{"compound": "AlNbAs2Br2", "space_group": "Pm", "method": "MS2", "remark": "doubtful: it includes the strain energy of another functional's geometry", "enthalpy of formation [eV atom⁻¹]": -0.42}
{"compound": "Al3In2GaN6", "space_group": "P1", "method": "PW91", "remark": "doubtful: it includes the strain energy of another functional's geometry", "enthalpy of formation [eV atom⁻¹]": -0.75}
{"compound": "Ga3As2Sb", "space_group": "Imm2", "method": "PW91", "remark": "doubtful: it includes the strain energy of another functional's geometry", "enthalpy of formation [eV atom⁻¹]": -0.27}
{"compound": "ScAlN2", "space_group": "C2/m", "method": "vdW-DF2", "enthalpy of formation [eV atom⁻¹]": -1.74}